Computed values

We ran DD-PBE0 on HSE06 geometries on Nb substituting for Ga (Nb_Ga) in gallium nitride (charge +1, spin 1/2, about C1 symmetry, nucleus: Ga with 4 N at 1.92 to 1.97 Å, 3.24 Å from the atom with the most spin) (remark: the isotropic part lacks core polarization) and found that its isotropic ⁶⁹Ga hyperfine coupling a is 87.1 MHz and its axial ⁶⁹Ga hyperfine coupling b (A∥ = a + 2b) is 3.93 MHz.
When a C interstitial defect (C_i) in β-gallium oxide (charge +1, spin 1/2, about C1 symmetry, nucleus: Ga with 6 O at 1.91 to 2.10 Å, 2.76 Å from the atom with the most spin) is calculated with HSE06 (remark: this charge is never the stable one; the isotropic part lacks core polarization), the isotropic ⁶⁹Ga hyperfine coupling a is 82.8 MHz and the axial ⁶⁹Ga hyperfine coupling b (A∥ = a + 2b) is 2.20 MHz.